DFT results

Q: What does r2SCAN+rVV10 on rescaled r2SCAN geometries give for F trapped at a vacancy of Ti in Ti2N (P42/mnm) (F next to 5 Ti and 2 N, including the vacancy's formation, F taken from F2 gas, removed Ti referred to the pure element) (remark: not checked against measurements)?
A: The energy of solution ΔE_sol (ZPE not included) is -0.31 eV and the solution energy E_sol with r²SCAN ZPE is -0.29 eV.

Q: What does HSE06+rVV10 on r2SCAN+rVV10 geometries give for single Mg atom on freestanding pristine monolayer MoSe2 in the 1H phase (remark: the same calculation in r2SCAN+rVV10 missed its lab check)?
A: The binding strength at the deepest site, measured from the isolated atom (positive if bound) is 0.39 eV.

Task: estimate the r2SCAN+rVV10 result for a Pca2_1 ZrO2 (110) slab in vacuum (8 cation layers) (polar axis c, with 1 NH3 taken up on each face per 37 Å² cell) (remark: not checked against measurements).
Answer: separation of cation layers 1 and 2 (layer 1 outermost, mean of the two faces) 1.480 Å, separation of cation layers 2 and 3 (layer 1 outermost, mean of the two faces) 2.118 Å, separation of cation layers 3 and 4 (layer 1 outermost, mean of the two faces) 1.569 Å and separation of cation layers 4 and 5 (layer 1 outermost, mean of the two faces) 2.074 Å

Task: estimate the r2SCAN on HSE06 geometries result for Cu substituting for Hf in monoclinic HfZrO4 (HZO) (#7) (polar orthorhombic phase, Hf and Zr in alternate (001) planes, charge +2, spin 3/2, about C1 symmetry, nucleus: Zr with 7 O at 2.02 to 2.27 Å, 4.8 Å from the atom with the most spin) (remark: not checked against measurements; a lower, rearranged state exists).
Answer: quadrupolar coupling constant of ⁹¹Zr -36.7 MHz

Q: What does PBE0-D3(BJ)//ωB97X-D3(BJ) give for the dissociative attachment process e + TiCl2Br → Cl + TiClBr⁻ in the gas phase (remark: not checked against measurements; a ground state's spin is unsure)?
A: The thermochemical threshold at 0 K is 3.02 eV.

Q: What does r2SCAN+rVV10 give for a Ru atom (in C5H5Ru; bonded to 5 C, and to N of the surface) of the adsorbed product of the step RuCp2 → Ru(C5H5)* + C5H5* on bare TiN (100) substrate (coverage 0.86 per nm²) (remark: the product may have lower forms)?
A: The shortest Ru–C bond is 2.23 Å, the longest Ru-C bond distance is 2.25 Å, the distance from adsorbate Ru to the bonded surface N atom is 1.89 Å and the height above the topmost non-hydrogen atom of the adsorbate-free surface is 1.7 Å.

Task: estimate the LAK on r2SCAN geometries result for an O atom (bonded to 1 In and 3 Zn; 2.76 Å from the defect) at interstitial H (charge -1; as H on metal; nearest metals Zn at 1.7 Å, Zn at 1.7 Å, In at 2.8 Å, Ga at 3.0 Å and Zn at 3.4 Å) in amorphous In-Ga-Zn-O (In:Ga:Zn = 1:1:4) (remark: such values missed their lab check; a learned potential made the glass; usually not the lowest form at this charge).
Answer: ¹⁷O QCC (C_Q) 1.89 MHz

Task: estimate the r2SCAN+rVV10 result for the reaction Zn(acac)* + F* → ZnF(acac)(g) at the added Zn atom (originally bonded to 5 F) on ZnF2(110) with one added ZnF2 unit (1.65 nm² cell) (remark: not checked against measurements).
Answer: energy to desorb the etch product 2.95 eV

Task: estimate the ωB97M-V//ωB97X-D3(BJ) result for the gas-phase dissociation GaCl(OH)2⁻ → GaCl(OH) + OH⁻ (remark: not checked against measurements).
Answer: reaction energy for dissociation at 0 K 3.60 eV

Q: What does HSE06 on r2SCAN geometries give for an O atom (bonded to 2 In and 1 Ga; 2.90 Å from the defect) at an O vacancy holding one H (charge +1; as H on metal; the missing O was bonded to 1 In, 2 Ga and 1 Zn; nearest metals Ga at 1.8 Å, Zn at 2.1 Å, In at 2.3 Å, Ga at 2.3 Å and Ga at 3.4 Å) in am-InGaZnO4 (remark: such values missed their lab check; a learned potential made the glass)?
A: The ¹⁷O QCC (C_Q) is 4.77 MHz.

Q: What does a collision-limit estimate on ωB97M(2)//PBE0-D3(BJ) give for the gas-phase reaction PMe3 → PMe2 + Me (remark: not checked against measurements)?
A: The log10 k∞ (s⁻¹), upper bound, 200 °C is -15.7, the log10 k∞ (s⁻¹), upper bound, 300 °C is -9.7 and the log10 k∞ (s⁻¹), upper bound, 400 °C is -5.5.

Q: What does PBEsol give for tetragonal P42/nmc ZrO2 with Al and W substituting 12.5% and 6.25% of the cations, respectively (stress-free, one quasi-random Zr26Al4W2O64 cell) (remark: not checked against measurements; the tetragonal cell is distorted, and is tetragonal only on average)?
A: The mean optical dielectric constant is 5.38.

Task: estimate the transition-state theory on r2SCAN+rVV10 result for the reaction Si-O + NH3 → Si-NH2 + H-O of one molecule with one Si-O bond in SiOₓ (amorphous, x = 1.75, cell formula Si40O70) (at one 1.63 Å bond picked for a low product, with the attacked Si bonded to 4 O, and the leaving O to 2 Si at an angle of 139° to the bond) (remark: not checked against measurements; the glass is a bond-switching model; may be several orders of magnitude too high; no tunnelling or back reaction).
Answer: log10 of the rate constant in s⁻¹ from the pre-reaction complex at 25 °C -5.3 and lg r at 25 °C (reaction frequency r per bond in s⁻¹, gas uptake equilibrated at 1 bar) -6.0

Task: estimate the r2SCAN + one-dimensional multiphonon theory with HSE06 coupling result for Hg substituting for Ga in β-gallium oxide (on the Ga site with 6 O neighbours at a mean 2.00 Å, net spin 1 μB at charge 0 and 0 μB at charge -1) (remark: the host also self-traps holes; from an extrapolated curve; other routes probably dominate; near or past the s-wave limit, so it only shows fast capture; such values missed their lab check badly, and real capture can be far faster).
Answer: direct multiphonon-emission cross section for valence-band hole capture at room temperature, q = -1 3.9e-14 cm²

Q: What does r²SCAN give for an O atom (bonded to 3 Ga; 3.74 Å from the defect) at interstitial H (charge -1; as a hydroxyl; nearest metals Ga at 2.3 Å, Zn at 2.8 Å, Ga at 3.0 Å, Ga at 3.1 Å and Ga at 3.1 Å) in amorphous Ga-Zn mixed oxide with a molar Ga-to-Zn ratio of 5:1 (remark: not checked against measurements; a learned potential made the glass; metals trap two of the electrons, and in HSE06 such forms are almost never as stable as charge +1; without the cell's charged background, about 0.2 eV higher per unit of positive charge; with the core hole its sign may differ)?
A: The ΔEB(O 1s, initial state) with respect to the pristine-film O average is 0.04 eV and the initial-state chemical shift of the O 1s XPS binding energy from the same atom's defect-free value is -0.07 eV.

Q: What does r2SCAN ΔSCF on HSE06 geometries give for a Hf atom (bonded to 7 O at 2.05 to 2.27 Å; 2.7 Å from the defect's centre; 4.0 Å into the orthorhombic Hf0.5Zr0.5O2 from the interface) at interstitial H (charge +1; 4.0 Å into the orthorhombic Hf0.5Zr0.5O2 from the interface) in a stack of layer of (100)-oriented o-Hf0.5Zr0.5O2 with an amorphous SiO2 underlayer (remark: atoms' shifts narrowly missed their lab check; one small model of the interface; the alloy is an ordered stand-in; the frozen core made Hf's shifts 21% too large in test molecules)?
A: The core-level Hf 4f binding-energy shift (relative to the mean line inside the orthorhombic Hf0.5Zr0.5O2 without the defect) is 0.19 eV.

Q: What does r²SCAN give for Mn substituting for Cu at the coincidence interface of Al-terminated θ-CuAl2(001) with O-terminated α-quartz SiO2(0001) (one solute atom per 1.08 nm², matched at 3:5 surface cells, rotated by 15°, SiO2 strained by 3.5% and -0.4%) (remark: not checked against measurements; an idealized interface, with no sites tried inside the SiO2; the partner has distorted; the conductor would break within itself first; the fracture surfaces are metastable; the bare oxygen-rich face may have a lower form)?
A: The free surface segregation energy, bulk CuAl2 substitutional site → CuAl2 fracture surface (negative when surface-bound) is 0.08 eV.

Q: What does optB88-vdW//rev-vdW-DF2 give for the surface step C2H5* + O* → CH3CH* + OH* on the (110) face of tungsten (remark: the same calculation in rev-vdW-DF2 missed its lab check)?
A: The activation energy relative to the separately adsorbed reactants is 1.41 eV.

Q: What does r²SCAN give for Mn solute atom at an Ru lattice site, coherent TB on (10-11), in hexagonal Ru (ruthenium) (#194) (remark: not checked against measurements)?
A: The ΔE_seg (smaller-volume site in the fault plane, negative = segregation favored) is -0.223 eV.

Q: What does PBEsol on r2SCAN geometries give for an extra Cu atom in amorphous SiO2 of ordinary density, built by bond switching (charge +2, Fermi level at mid-gap, mean over cells' lowest sites) (remark: not checked against measurements; the glass is a bond-switching model)?
A: The E_sol (ref. bulk Cu) is 5.03 eV and the solution energy relative to an isolated Cu atom is 0.96 eV.

Task: estimate the PBEsol result for vacancy-compensated Be-doped wurtzite AlN (Be on 12.5% of cation sites, vacancies on 4.17% of N sites) (stress-free, one quasi-random Al42Be6N46 cell) (remark: the same calculation in HSE06 missed its lab check).
Answer: calculated Eg (counting any defect levels) 2.08 eV

Q: What does PBE0-D3(BJ)//ωB97X-D3(BJ) give for the gas-phase ligand exchange Al(N(CH3)2)3 + AlH3 → AlH(N(CH3)2)2 + AlH2(N(CH3)2) (remark: not checked against measurements)?
A: The reaction enthalpy ΔHr (298 K) is -24.4 kJ/mol.

Q: What does transition-state theory on ωB97M(2)//PBE0-D3(BJ) give for the gas-phase reaction InH2(SiH3) → InH + SiH4 (remark: not checked against measurements)?
A: The lg(k∞/s⁻¹) at T = 200 °C is -4.7, the lg(k∞/s⁻¹) at T = 300 °C is -1.8 and the lg(k∞/s⁻¹) at T = 400 °C is 0.2.

Q: What does HSE06-D3//r2SCAN+rVV10 give for EtCOOH adsorbed on amorphous SiO2 with 2.1 OSiMe3 and 2.1 OH per nm² (coverage 0.69 per nm², intact) (remark: not checked against measurements; distant slab atoms move, so it may depend on the cell's size; one small patch, and a learned potential made the glass; the surface is metastable, as it has a lower form; at best metastable, as a reacted form is lower in r2SCAN+rVV10)?
A: The adsorption energy (negative if bound) is -0.77 eV.

Task: estimate the r2SCAN on HSE06 geometries result for a divacancy (V2) in diamond cubic silicon (#227) (charge -1, spin 1/2, about Cs symmetry, nucleus: Si with 4 Si at 2.36 to 2.40 Å, 4.32 Å from the atom with the most spin, mean of 2 alike) (remark: the ground state is unsure; may not be the lowest state of this charge; may be spin-contaminated; not the lowest state that a search found; the isotropic part lacks core polarization).
Answer: ²⁹Si isotropic hyperfine coupling constant -27.8 MHz and anisotropic part b of the silicon-29 hyperfine interaction (where A∥ = a + 2b) -3.94 MHz

Task: estimate the r2SCAN+rVV10 result for the reaction Ta(NtBu)(NMe2)3 → C10H26N4Ta* + H* (by C-H scission; Ta(NtBu)(NMe2)3 = (tert-butylimido)tris(dimethylamido)tantalum) on pristine Mo(110) (1.12 nm² cell) (remark: not checked against measurements).
Answer: reaction energy to the adsorbed products relative to the separated reactants (annealed surface) -4.94 eV

Q: What does DLPNO-CCSD(T)/CBS//B3LYP-D4 plus ωB97M-V/SMD solvation give for the reaction H2O + Ga(OH)2(NH2)(H2O) → NH3 + Ga(OH)3(H2O) in aqueous solution (undissociated molecules at 1 mol/L in pure water, no explicit solvent) (remark: checked against only a few measurements)?
A: The reaction free energy at 25 °C is 40.6 kJ/mol.

Task: estimate the B2GP-PLYP-D3(BJ)//ωB97X-D3(BJ) result for the gas-phase dissociation IrHCl → IrH + Cl (remark: not checked against measurements).
Answer: bond dissociation energy at 0 K 3.33 eV

Q: What does scalar-relativistic r2SCAN give for the isolated neutral Fe–Ru diatomic system (lowest electronic state found)?
A: The energy of the next electron configuration found above the lowest at 0.25 Å separation is 0.47 eV, the energy of the next electron configuration found above the lowest at 0.35 Å separation is 0.43 eV, the energy of the next electron configuration found above the lowest at 0.4 Å separation is 0.36 eV, the energy of the next electron configuration found above the lowest at 0.45 Å separation is 0.05 eV, the energy of the next electron configuration found above the lowest at 0.5 Å separation is 0.05 eV and the energy of the next electron configuration found above the lowest at 0.6 Å separation is 0.01 eV.

Q: What does r²SCAN give for a Zn atom (bonded to 4 O at 1.90 to 2.05 Å) in amorphous In-Ga-Zn-O (In:Ga:Zn = 2:1:1) (defect-free, quenched sample 2) (remark: such values missed their lab check; a learned potential made the glass; the sign means little, as η is near 1)?
A: The QCC C_Q for Zn-67 is 15.9 MHz and the quadrupolar asymmetry parameter ηQ is 0.98.

Q: What does r²SCAN give for an As dangling bond with one As, one Ga and one In back-bond near the Al2O3/As-terminated In0.5Ga0.5As(001) interface (1.3 Å into the In0.5Ga0.5As from interface 1, the upper As-terminated (001) face of In0.5Ga0.5As against Al2O3, total charge 0, reaction: As-H → bare As + H in a nearby bond) (remark: one path at one site in one model; the bonds that change differ from those named; not checked against measurements)?
A: The energy difference between final and initial states, E_f − Ei is 0.43 eV.

Q: What does PBE0-D3(BJ)//ωB97X-D3(BJ) give for the gas-phase dissociation MoCl4(PMe3)2 → MoCl4(PMe3) + PMe3 (remark: not checked against measurements)?
A: The bond dissociation energy at 0 K is 1.41 eV.